[rev-vdW-DF2] single Pb atom adsorbed on monolayer 1T-PtSe2 (remark: the same calculation in r2SCAN+rVV10 missed its lab check on barriers): lowest hopping diffusion barrier = 0.127 eV
[r2SCAN ΔSCF on r2SCAN+rVV10 geometries] bare wurtzite ZnO(10-10), surface O atom (bonded to 3 Zn, and to Zr of the adsorbate; 0.1 Å above the adsorbate-free surface's top heavy atom; one of 2 alike) beside the adsorbed product of the step ZrCp(NMe2)3 → Zr(C5H5)(NMe2)2* + NMe2*, coverage 0.75 per nm² (remark: its lab check passed, but had no case like this; the product may have lower forms): O 1s core-level binding energy (CLBE, from the surface's pre-adsorption vacuum level, aligned to one measured peak) = 535.53 eV, XPS chemical shift of O 1s from the substrate component = 0.06 eV, O 1s core-level shift excluding final-state screening, relative to the same line of the substrate = 0.16 eV, core-hole screening contribution to the O 1s BE shift relative to the substrate signal = -0.10 eV
[r2SCAN] amorphous Ga-Zn mixed oxide with a molar Ga-to-Zn ratio of 2:1, O atom (bonded to 1 Ga and 3 Zn; 3.05 Å from the defect) at interstitial H (charge +1; as a hydroxyl; nearest metals Ga at 2.3 Å, Zn at 2.6 Å, Zn at 2.6 Å, Ga at 3.0 Å and Zn at 3.3 Å) (remark: not checked against measurements; a learned potential made the glass; without the cell's charged background, about 0.2 eV higher per unit of positive charge; with the core hole its sign may differ): O 1s binding energy shift without final-state effects, relative to the O average in the defect-free film = 0.29 eV, O 1s binding energy shift without final-state effects, relative to the same atom in the absence of the defect = -0.05 eV
[LC-ωPBE-D3(BJ)/SMD//B3LYP-D4] the aqueous cleavage of the Ga-N bond of Ga(OH)2(H2O)-NH2 (a cluster model of GaN) by HF, 3 further explicit waters, etchant at 1 mol/L, a path on which the metal first binds the new group (remark: this method missed its lab check; includes the metal's uptake of water; the metal may hold too few waters): Gibbs free energy of the reactant complex relative to the separated reactants at 25 °C = 7.5 kJ mol⁻¹
[optB88-vdW//rev-vdW-DF2] H* on Si-terminated Mo3Si(110) with CH3* preadsorbed at a coverage of 7.4 nm⁻², 1.35 nm² cell (remark: the same calculation in rev-vdW-DF2 missed its lab check on clean surfaces; the layer rearranges into a lower form than its reference): formation energy w.r.t. H2 gas = -0.19 eV, E_ads − E_ads(clean surface), positive if weaker = -0.17 eV
[HSE06] ferroelectric orthorhombic HfO2, Ta replacing Hf paired with La replacing Hf, charge +1, spin 1/2, about C1 symmetry, nucleus: Hf with 7 O at 2.03 to 2.28 Å, 4.0 Å from the atom with the most spin (remark: a lower, rearranged state exists; the electron may be partly the host's own): atomic spin population (Voronoi partitioning) = 0.007 electrons, PAW-sphere p spin population of the atom = 0.002 electrons, N_d↑ − N_d↓ in the atom's PAW sphere = 0.003 electrons
[r2SCAN] RhAl (Pm-3m), La migration by the vacancy mechanism, on Al's site, paired with a vacancy of Al: lanthanum Bader net charge in the minimum-energy state = 1.21 e, magnetic moment of La in the lowest-energy state = 0 μB, ground-state relaxation volume = 13.6 Å^3, shortest La–Rh interatomic distance in the most stable configuration = 2.63 Å, shortest La–Al interatomic distance in the most stable configuration = 3.09 Å
[r2SCAN] amorphous In-Ga mixed oxide with a molar In-to-Ga ratio of 3:1, O atom (neighbours In at 2.22 Å (which has 5 O), In at 2.22 Å (5 O), In at 2.23 Å (5 O), In at 2.25 Å (6 O); 2.55 Å from the defect) at an O vacancy holding one H (charge +1; as H on metal; the missing O was bonded to 4 In; nearest metals In at 2.0 Å, In at 2.2 Å, In at 2.4 Å, In at 2.6 Å and In at 3.3 Å) (remark: not checked against measurements; a learned potential made the glass; without the cell's charged background, about 0.2 eV higher per unit of positive charge; with the core hole its sign may differ): O 1s binding energy shift without final-state effects, relative to the O average in the defect-free film = 0.66 eV, O 1s binding energy shift without final-state effects, relative to the same atom in the absence of the defect = 0.41 eV
[r2SCAN] amorphous Ga-Zn mixed oxide with a molar Ga-to-Zn ratio of 5:1, O atom (bonded to 2 Ga and 2 Zn at 1.82 to 2.29 Å), defect-free, quenched sample 3 (remark: such values missed their lab check; a learned potential made the glass; the sign means little, as η is near 1): ¹⁷O quadrupolar coupling constant C_Q = -3.37 MHz, η_Q = 0.98
[r2SCAN] amorphous In-Ga oxide (In:Ga = 1:5), O atom (bonded to 2 In and 1 Ga; to 1 In and 2 Ga without the defect; 2.80 Å from the defect) at an O vacancy holding one H (charge +1; as H on metal; the missing O was bonded to 1 In and 2 Ga; nearest metals Ga at 1.6 Å, In at 2.3 Å, Ga at 2.7 Å, Ga at 2.9 Å and Ga at 3.2 Å) (remark: such values missed their lab check; a learned potential made the glass; includes a lasting rearrangement of the glass): ¹⁷O quadrupolar coupling constant C_Q = 4.67 MHz, η_Q = 0.24
[PBEsol] single Zn adatom at a densely packed step edge of Rh(100): shortest distance to an Rh atom at the bottom of the step = 2.53 Å, q_B at the foot of the step = 0.35 e, magnitude of the Hirshfeld spin moment at the step's foot = 0.00 μB
[PBE0-D3(BJ)//ωB97X-D3(BJ)] homogeneous gas-phase protolytic reaction between WCl2I3 and HI producing WClI4 and HCl (remark: the same calculation in ωB97M-V missed its lab check on activation energies; strong spin-orbit coupling is left out): activation enthalpy ΔH‡ at 298 K for the doublet pathway from isolated reactants = 9.3 kJ mol⁻¹
[HSE06] C replacing O, plus added H, near the interface of an amorphous Al2O3 layer on amorphous InGa3Zn2O8, 1.8 Å into the amorphous InGa3Zn2O8 from interface 1 (remark: one site in one model; the passivant doesn't stay bonded at the defect; its depth differs with its charge): total spin magnetization in charge state +3 = 0.00 μB
[HISS] missing O atom with N added, near the boundary of amorphous SiO2 on amorphous InGaZnO4, 5.6 Å into the amorphous SiO2 from interface 1 (remark: one site in one model; the same calculation in HSE06 missed its lab check): +2/0 CTL referenced to the VBM of amorphous InGaZnO4 = 1.77 eV, 0/-1 CTL referenced to the VBM of amorphous InGaZnO4 = 3.52 eV
[PBEsol ΔSCF on r2SCAN+rVV10 geometries] pristine palladium (111) substrate, Al atom (in C2H6Al; bonded to 2 C, and to 3 Pd of the surface) of the adsorbed product of the step AlMe3 → AlMe2* + Me*, coverage 0.95 per nm² (remark: its lab check passed, but had no case like this; its calibration, in a metal, may not carry over; the product may have lower forms): E_B(Al 2p3/2) (E_F = 0, calibrated to one experimental line) = 72.58 eV
[RPBE on rescaled r2SCAN geometries] MoC (P-6m2), cleavage on the (10-10) plane, WC-type structure, cut between atomic planes 1.68 Å apart, with C outermost on one side and Mo on the other (remark: not checked against measurements): work of cleavage into two relaxed (1×1) surfaces = 5.62 J m⁻², unrelaxed cleavage energy (total for both faces) = 6.69 J m⁻², maximum traction under rigid separation (estimated at the r2SCAN peak-traction opening) = 53.1 GPa